compound, case, method, remark, result
hydrogenated amorphous silicon carbonitride (SiCN:H) with 39% H (modelled as Si36N22C28H54), "reaction Si-N + H2O → Si-OH + H-N of one molecule with one Si-N bond, at one 1.72 Å bond picked as typical, with the attacked Si bonded to 4 N, and the leaving N to 3 Si at angles of 120° and 127° to the bond", transition-state theory on r2SCAN+rVV10, not checked against measurements; the glass is a bond-switching model; other bonds change too; may be several orders of magnitude too high; the attacked bond doesn't fully break; no tunnelling or back reaction, "log10 of the rate constant in s⁻¹ (once the molecule is beside the bond, 25 °C) -18.8; log10 of the rate per bond in s⁻¹ (in equilibrium with the gas at 1 bar, 25 °C) -19.5"
"BPSG (Si28B6P4O75 model, Si:B:P = 14:3:2)", "reaction P-O + NH3 → P-NH2 + H-O of one molecule with one P-O bond, at one 1.56 Å bond picked for a low transition state, with the attacked P bonded to 4 O, and the leaving O to 1 B and 1 P at an angle of 110° to the bond", transition-state theory on r2SCAN+rVV10, not checked against measurements; the glass is a bond-switching model; other bonds change too; may be several orders of magnitude too high; the highest of 2 saddles; no tunnelling or back reaction, "log10 of the rate constant in s⁻¹ (once the molecule is beside the bond, 25 °C) -5.4"
gas-phase reaction SiH3OCH(CH3)2 → CH3CHCH2 + SiH3OH, -, transition-state theory on ωB97M(2)//PBE0-D3(BJ) with Lindemann falloff, the same calculation in ωB97M-V missed its lab check on main-group rates, "log10 of the rate constant in s⁻¹ (300 °C, in 100 Pa of N2) -9.6"
gas-phase reaction CF3CHCHC(CF3)O → CF2CCHC(CF3)O + HF, -, transition-state theory on r2SCAN-D4//PBE0-D3(BJ) with Lindemann falloff, the same calculation in ωB97M-V missed its lab check on main-group rates, "log10 of the rate constant in s⁻¹ (300 °C, in 100 Pa of N2) -13.1"
O out-diffusion at the Ru(0001) surface, "the most weakly bound atom of an adsorbed layer of 5.2 O atoms/nm² (3 per cell), with the others left on the surface, from its most stable site 2.15 to 4.3 Å deep to that up to 2.15 Å deep", rev-vdW-DF2 + harmonic transition-state theory, not checked against measurements, log10 of the rate constant in s⁻¹ (200 °C) -2.5; log10 of the rate constant in s⁻¹ (300 °C) 0.2; log10 of the rate constant in s⁻¹ (400 °C) 2.1
"amorphous silicon nitride with excess silicon and 13 at.% incorporated H (SiN:H, simulated as Si52N56H16)", "reaction Si-H + HF → Si-F + H2 of one molecule with one Si-H bond, at one 1.49 Å bond picked for a low transition state, with the attacked Si bonded to 1 H, 2 N and 1 Si, and the leaving H to 1 Si", transition-state theory on r2SCAN+rVV10, not checked against measurements; the glass is a bond-switching model; may be several orders of magnitude too high; no tunnelling or back reaction, "log10 of the rate constant in s⁻¹ (once the molecule is beside the bond, 25 °C) -4.9; log10 of the rate per bond in s⁻¹ (in equilibrium with the gas at 1 bar, 25 °C) -4.9"
gas-phase reaction AlH2(Me-amd) → AlH(CH3NC(CH2)NCH3) + H2, "Me-amd: N,N'-dimethylacetamidinate", transition-state theory on ωB97M(2)//PBE0-D3(BJ) with Lindemann falloff, the same calculation in ωB97M-V missed its lab check on main-group rates, "log10 of the rate constant in s⁻¹ (300 °C, in 100 Pa of N2) -8.5"
OSG (SiCOH) with one methyl group per three Si atoms (modeled as Si30C10O55H30), "reaction Si-O + HCl → Si-Cl + H-O of one molecule with one Si-O bond, at one 1.63 Å bond picked for a low product, with the attacked Si bonded to 3 O and 1 C, and the leaving O to 2 Si at an angle of 151° to the bond", transition-state theory on r2SCAN+rVV10, "not checked against measurements; the glass is a bond-switching model; may be several orders of magnitude too high; rough, as the saddle's unstable mode wasn't resolved; no tunnelling or back reaction", "log10 of the rate constant in s⁻¹ (once the molecule is beside the bond, 25 °C) -8.4; log10 of the rate per bond in s⁻¹ (in equilibrium with the gas at 1 bar, 25 °C) -14.4"
gas-phase reaction SiCl3CH2CHCH2 → CH2CHCH2Cl + SiCl2, -, transition-state theory on r2SCAN-D4//PBE0-D3(BJ) with Lindemann falloff, the same calculation in ωB97M-V missed its lab check on main-group rates; the saddle lies below the separated products, "log10 of the rate constant in s⁻¹ (300 °C, in 100 Pa of N2) -15.7"
gas-phase reaction Al(CH3CH(CH3)O)(CH3)2 → Al(CH3)3 + CH3CHO, -, transition-state theory on CCSD(T)//PBE0-D3(BJ) with Lindemann falloff, the same calculation in ωB97M-V missed its lab check on main-group rates; the saddle lies below the separated products, "log10 of the rate constant in s⁻¹ (300 °C, in 100 Pa of N2) -2.5"
amorphous hydrogenated silicon carbide (a-SiC:H) containing 42 at.% hydrogen (Si40C44H60 model), "reaction Si-Si + HF → Si-F + H-Si of one molecule with one Si-Si bond, at one 2.4 Å bond picked for a low transition state, with the attacked Si bonded to 3 C and 1 Si, and the leaving Si to 3 C and 1 Si at angles of 96°, 101° and 118° to the bond", transition-state theory on r2SCAN+rVV10, not checked against measurements; the glass is a bond-switching model; other bonds change too; may be several orders of magnitude too high; no tunnelling or back reaction, "log10 of the rate constant in s⁻¹ (once the molecule is beside the bond, 25 °C) -4.7; log10 of the rate per bond in s⁻¹ (in equilibrium with the gas at 1 bar, 25 °C) -4.9"
H out-diffusion at the Al/Ni-terminated NiAl(110) surface, "1.4 H atoms/nm², from its most stable site 2.15 to 4.3 Å deep to that up to 2.15 Å deep, no tunneling", BEEF-vdW + harmonic transition-state theory on rescaled rev-vdW-DF2 geometries and vibrations, not checked against measurements, log10 of the rate constant in s⁻¹ (200 °C) 8.9; log10 of the rate constant in s⁻¹ (300 °C) 9.6; log10 of the rate constant in s⁻¹ (400 °C) 10.1